Computed values

PBE predicts that Na$_4$PtO$_4$ (I4/m, no. 87) (remark: without LO-TO splitting) has a highest zone-center phonon frequency of 610 cm-1.
GFN1-xTB (tight binding) predicts that InAlPAs (R3m) (+2.25% shear strain between [1-100] and [0001]) (remark: without LO-TO splitting) has a highest zone-center phonon frequency of 387 cm-1.